First-principles data

DFT-r2SCAN gives an interstitial Y impurity in hydrogenated silicon carbonitride dielectric (amorphous SiCN:H, [H] = 21 at.%) (charge +3, Fermi level at the gap centre, ⟨lowest-energy site⟩ averaged over the simulation cells) (remark: not checked against measurements; the glass is a bond-switching model; the guest binds to a flaw of the glass in some cells; the glass settled further in some cells) a solution energy (against bulk Y) of -0.36 eV and a solution energy (against a free Y atom) of -4.47 eV.
ωB97X-D3(BJ) predicts that the product complex of the gas-phase ligand exchange MoO2(acac)2 + Al(CH3)3 → MoO2(acac)(CH3) + Al(acac)(CH3)2 (singlet; acac: acetylacetonate) has a Al-O distance (bond that the reaction forms) of 1.84 Å and a Al-O Mayer bond order (bond that the reaction forms) of 1.37.
r²SCAN+rVV10//rev-vdW-DF2 predicts that the reaction CO* → C* + O* on Al/Co-terminated CoAl(110) precovered with 6.6 AlCl per nm² (0.91 nm² cell) (remark: the same calculation in rev-vdW-DF2 missed its lab check on clean surfaces' barriers; the slab's lower magnetic state isn't used) has an activation barrier from the adsorbed reactant of 2.11 eV, a reverse activation barrier from the separately adsorbed products of 1.67 eV and an energy of the transition state less that on the clean surface, both relative to the gas of 0.19 eV.
DFT-HSE06 predicts that Ni replacing Ti in rutile titanium(IV) oxide (charge -2, spin 1, approx. D2h) has a net spin on all the Ni atoms of 1.73 electrons, a net spin on all the O atoms of 0.20 electrons and a net spin on all the Ti atoms of 0.07 electrons.
HSEsol predicts that Y on Al's site next to Zn on Al's site in alpha-Al2O3 [R-3c] (in its lowest form at each charge) (remark: not checked against measurements) has a relaxation volume (charge 0) of 16.8 Å³.
PBEsol on r²SCAN geometries gives vacancy-assisted Re migration in vanadium aluminium carbide (V$_2$AlC) [P6$_3$/mmc, no. 194] (on the Al sublattice, in a pair with one Al vacancy) (remark: not checked against measurements) a solute-vacancy binding energy (positive if they attract) of -0.06 eV.
r²SCAN-D4/SMD//B3LYP-D4 with 12 explicit outer waters gives the aqueous equilibrium [Ca(H3SiO4)(H2O)6]⁺ ⇌ [Ca(H2SiO4)(H2O)6] + H⁺ (ligand, in any protonation state: silicate) (remark: the same calculation in ωB97M-V/SMD missed its lab check; the method's mean absolute error on like measurements is 2.6 log units) a pKa at 25 °C of 9.3.
PBEsol (partly with r²SCAN force constants) + T-matrix and Boltzmann transport predicts that an O interstitial defect in indium mononitride (InN) (1 × 10²⁰ cm⁻³ defects in the +1 charge state, 1 unpaired electron each, excluding scattering by free carriers) (remark: the same calculation in r2SCAN missed its lab check on dopants that give free carriers; the defect's scattering is probably a little low; leaves out scattering by the defect's spin or reorientation; from a small supercell, whose images affect the defect strongly; the host's gap nearly or wholly closes in this functional; rough, as an atom is too loosely held to be harmonic) has a lattice thermal conductivity at 300 K (perpendicular to c) of 48.2 W/(m K) and a lattice thermal conductivity at 300 K (along c) of 50.8 W/(m K).
harmonic transition-state theory on optB88-vdW//rev-vdW-DF2 predicts that the elementary step WCl$_6$* → WCl$_5$* + Cl* on Si-terminated WSi$_2$(112) (tetragonal phase) at an initial Cl* coverage of 6.4 nm⁻² (surface cell area 1.24 nm²) (remark: the same calculation in rev-vdW-DF2 missed its lab check on clean surfaces' barriers; the surface itself rearranges; it may split as it lands; a ligand has nearly left the adsorbed molecule; the layer has a lower arrangement that the search missed; the barrier may be too high, as the path starts above the reactants' lowest state; the layer rearranges into a higher form than its reference, and a lower one may exist; may include a further rebuilding of the surface; may be too fast, as any rise to the separated fragments isn't counted) has a log10 of the forward rate constant in s⁻¹ (200 °C) of 8.2, a log10 of the forward rate constant in s⁻¹ (300 °C) of 8.9 and a log10 of the forward rate constant in s⁻¹ (400 °C) of 9.4.
r²SCAN+rVV10 gives ClF$_3$ adsorbed on amorphous HfO$_2$ with 6.7 F per nm² (coverage 0.84 per nm², reacted: split into F2Cl (on Hf) and F (on Hf), 1 Cl-F bond opened) (remark: not checked against measurements; one small patch, and a learned potential made the glass; the surface is metastable, as it has a lower form; other products may be lower) a reactive adsorption energy from the gas (negative if exothermic) of -2.83 eV.
DFT-r2SCAN gives an O atom (bonded to 2 Ga; 2.56 Å from the defect) at an O vacancy holding one H (charge +1; as H on metal; the missing O was bonded to 3 Ga; nearest metals Ga at 1.5 Å, Ga at 1.9 Å, Ga at 3.4 Å, Ga at 3.6 Å and Ga at 3.6 Å) in In-Ga-O in the amorphous phase (In:Ga at. ratio 1:5) (remark: not checked against measurements; a learned potential made the glass; includes a lasting rearrangement of the glass; without the cell's charged background, about 0.2 eV higher per unit of positive charge; with the core hole its sign may differ) an initial-state O 1s binding-energy shift (relative to its element's mean in the defect-free film) of -0.83 eV and an initial-state O 1s binding-energy shift (relative to the same atom without the defect) of -0.64 eV.
HSE06 on r²SCAN geometries gives the recoil ejection of Br from the surface of (100) silicon substrate, originally bare with buckled dimers in a p(2×2) pattern, that has taken up 6.8 × 10¹⁴ HBr/cm² (outermost Br atom with 1 Br-Si bond to the surface, recoil along the outward surface normal, 1.18 nm² cell, 0 K) (remark: the same calculation in r2SCAN missed its lab check on differences between elements' cohesive energies) a frozen-atom removal energy (to take neutral Br far away with every atom frozen) of 3.77 eV.
B3LYP-D4/C-PCM predicts that the third transition structure along the Si–N scission pathway for the aqueous reaction of H$_3$PO$_4$ with silicon nitride modeled as a SiF$_3$-N(SiH$_3$)$_2$ cluster (6 further explicit waters, etchant at 1 mol/L, associative path; at this point: Si-N breaks) has a Si-N distance (bond to the leaving group) of 2.435 Å and a magnitude of the imaginary frequency of 198 cm-1.
LDA on r²SCAN+rVV10 geometries gives a shorted capacitor of polar (Pca21) HfO2 (111) between Ru(0001) electrodes (10 cation planes thick, hcp Ru strained to fit the film, abrupt single-domain model, polarization counted from cubic fluorite) (remark: the same calculation in r2SCAN+rVV10 missed its lab check; includes any change in the interface's bonding) a change in the electron barrier on polarization switching (pointing away from the electrode minus toward it) of -0.24 eV.
r²SCAN+rVV10 predicts that the reaction O-WCl4* + AlEt3 → O-WEtCl3* + AlEt2Cl (ligand swap with a co-reactant; following O-H* + WCl5 → O-WCl4* + HCl; the grafted W is bonded to one O and one OH of the surface) on α-cristobalite SiO$_2$(101) with single silanols (one OH per surface Si) at 4.9 per nm² (1.63 nm² surface cell) has a W-C distance at the transition state (a bond that the reaction forms) of 2.20 Å, a Al-Cl distance at the transition state (a bond that the reaction forms) of 2.20 Å, a C-Al distance at the transition state (a bond that the reaction breaks) of 2.60 Å, a W-Cl distance at the transition state (a bond that the reaction breaks) of 2.62 Å and a lower bound on the transition state's imaginary frequency of 56 cm-1.
r²SCAN ΔSCF on r²SCAN+rVV10 geometries predicts that a surface In atom (bonded to 5 O, and to O of the adsorbate; 1.7 Å below the adsorbate-free surface's top heavy atom; one of 2 alike) beside reacted acetic acid (split into C2H3O2 (on In) and H (on O)) on hydroxylated bixbyite In$_2$O$_3$(111) substrate with 3.4 × 10¹⁴ bridging OH groups/cm² (0.56 nm⁻² coverage) (remark: other products may be lower) has a core-level In 3d5/2 binding-energy shift (relative to the substrate's own line) of 0.35 eV, an initial-state part of the In 3d5/2 shift (relative to the substrate's own line) of 0.26 eV and a final-state (screening) part of the In 3d5/2 shift (relative to the substrate's own line) of 0.09 eV.
HSE06 on r²SCAN geometries gives an O atom (neighbours Ga at 1.84 Å (which has 4 O), Zn at 1.98 Å (4 O), Zn at 2.02 Å (3 O), Zn at 2.08 Å (5 O); 3.36 Å from the defect) at an O vacancy holding one H (charge 0; as H on metal; the missing O was bonded to 1 Ga and 3 Zn; nearest metals Zn at 1.8 Å, Ga at 1.9 Å, Zn at 1.9 Å, Zn at 2.0 Å and Zn at 3.7 Å) in amorphous Ga-Zn oxide (Ga:Zn = 1:1) (remark: a learned potential made the glass; it may ionize in a larger cell; this form is never the stable one in HSE06) a net s spin on the atom (in its PAW sphere) of 0.006 electrons and a net p spin on the atom (in its PAW sphere) of 0.034 electrons.
r²SCAN+rVV10 gives the reaction Nb-O + HCl → Nb-Cl + H-O of one molecule with one Nb-O bond in amorphous Nb$_2$O$_5$ network (before the molecule approaches to attack Nb with 6 O neighbours, at one 1.79 Å bond chosen for a low-lying transition state, the departing O joined to 2 Nb at 144° to the bond) (remark: a learned potential made the glass) a Bader charge of the attacked Nb of 2.87 e and a Bader charge of the leaving O of -1.08 e.
rev-vdW-DF2 gives AlH$_2$(acac) on Co(0001) (acac: acetylacetonate) (remark: some starts fell apart, so it may be short-lived) a longest C-O bond length within the adsorbate of 1.43 Å and a longest Al-H bond length within the adsorbate of 1.92 Å.
r²SCAN+rVV10 predicts that vacancy-compensated La-doped ZrO$_2$ in the antipolar Pbca structure, 12.5% La on cation sites, 3.12% V_O on O sites (-2% biaxial strain relative to the polar phase's (001) plane, lowest-energy orientation for this phase, one Zr$_{28}$La$_4$O$_{62}$ SQS cell) has an effective coordination number of La of 7.0, a mean bond length of La of 2.415 Å, an effective coordination number of Zr of 6.5, a mean bond length of Zr of 2.136 Å, an effective coordination number of O of 3.2 and a mean bond length of O of 2.148 Å.
DFT-r2SCAN predicts that Mg replacing Sc paired with Mg replacing Sc in cubic scandium sesquioxide [Ia-3, no. 206] (most stable geometry for each charge state) (remark: the pair may not be bound; not checked against measurements) has a lowest principal value of the elastic dipole (positive if it expands the crystal) (charge -2, Fermi level at the valence band top) of -1.8 eV, a middle principal value of the elastic dipole (positive if it expands the crystal) (charge -2, Fermi level at the valence band top) of -1.1 eV and a highest principal value of the elastic dipole (positive if it expands the crystal) (charge -2, Fermi level at the valence band top) of -0.3 eV.
transition-state theory on r²SCAN+rVV10 gives an isolated Hf adatom on the bare NiAl(110) surface (remark: this method missed its lab check on barriers) a rate per path of hopping in the second easiest direction (25 °C) of 0.00098 s⁻¹, a rate per path of hopping in the second easiest direction (100 °C) of 1.2 s⁻¹, a rate per path of hopping in the second easiest direction (250 °C) of 4000 s⁻¹ and a rate per path of hopping in the second easiest direction (400 °C) of 360000 s⁻¹.
rev-vdW-DF2 predicts that CHCC adsorbed on Ir(100) (remark: this method missed its lab check) has a formation energy (against CH4(g) and H2(g)) of 3.73 eV.
r²SCAN+rVV10 on r²SCAN geometries predicts that decohesion at a (100) layer of interstitial boron atoms in titanium(III) nitride (TiN) [Fm-3m, no. 225] (B at 2.79 atoms per nm² = 1 per 4 primitive cells of the plane, no net charge, fracture between atomic planes spaced 2.12 Å, Ti+N-terminated on both sides) (remark: not checked against measurements) has a change in the relaxed work of separation per B atom (its segregation energy from the crystal to the new surface, negative if it embrittles) of -3.56 eV, a relative change in the relaxed work of separation (from the pure crystal's) of -44.5 % and a relaxed work of separation (both faces together) of 1.987 J/m².